| Compound | Space group | Method | Remark | Result |
|---|---|---|---|---|
| R-3m Ba3V2O8(01-12) on I-42d CuGaSe2(110) | - | r2SCAN+rVV10 | - | work of interfacial separation 0.764 J/m²; minimum atom–atom distance between film and substrate 1.91 Å; interface dipole Δ -2.22 eV |
| Rb2SiAs2 | Ibam, no. 72 | evGW0 from r2SCAN | - | evGW0 direct band gap 2.62 eV |
| film of fcc Cu(100) on tetragonal Bi2O2Te(103) | - | r2SCAN+rVV10 | - | minimum atom–atom distance between film and substrate 2.05 Å; interface dipole Δ 0.473 eV |
| film of orthorhombic CaBr2(010) on antifluorite K2S(111) | - | r2SCAN+rVV10 | - | work of interfacial separation 0.133 J/m²; minimum atom–atom distance between film and substrate 3.27 Å; interface dipole Δ 0.356 eV |
| junction between Si0.5625Ge0.34375Sn0.09375 and Ge, pseudomorphic on Si0.0625Ge0.9375(110) | - | HSE06 + SOC | - | ΔEc (Ge relative to Si0.5625Ge0.34375Sn0.09375) 0.159 eV; ΔEv (Si0.5625Ge0.34375Sn0.09375 relative to Ge) -0.328 eV; calculated band gap of Si0.5625Ge0.34375Sn0.09375 0.867 eV; calculated band gap of Ge 0.698 eV |
| MgGeAs2 | I-42d, no. 122 | HSE06 with spin-orbit coupling where it matters, averaged at 300 K, over all directions | - | HSE06 mean hole effective mass mh* 0.33 mₑ |
| rhombohedral RbDyS2(0001) with a monoclinic As2Te3(001) overlayer | - | r2SCAN+rVV10 with HSE06 band edges | 4f levels left out | ΔEv (As2Te3 relative to RbDyS2) -0.417 eV; ΔEc (As2Te3 relative to RbDyS2) -2.89 eV |
| MoSi2N4 on GeS | - | r2SCAN+rVV10 | - | binding energy Eb 19.0 meV Å⁻²; separation between the two sheets 3.37 Å; interface dipole Δ -0.167 eV |
| P63mc MoN(10-10) on F-43m BeTe(100) | - | r2SCAN+rVV10 | this method failed a lab check: work of separation | work of interfacial separation 1.64 J/m² |
| P-4m2 Si3Ge(112) [diamond structure (110)] on F-43m ZnS(110) | - | r2SCAN+rVV10 | - | work of interfacial separation 2.00 J/m²; minimum atom–atom distance between film and substrate 2.25 Å; interface dipole Δ 0.467 eV |
| Ca5Hg3 | I4/mcm, no. 140 | r²SCAN | - | G 9 GPa; E 25 GPa |
| film of fcc Au(111) on orthorhombic AlInN2(010) [wurtzite (10-10)], lattice match 2 | - | r2SCAN+rVV10 | - | minimum atom–atom distance between film and substrate 2.26 Å; interface dipole Δ 0.707 eV |